With r2SCAN, we obtain for Fe2Al5Ge3 in Pmma, No. 51 a magnetic moment per atom of 0.0 Bohr magnetons per atom.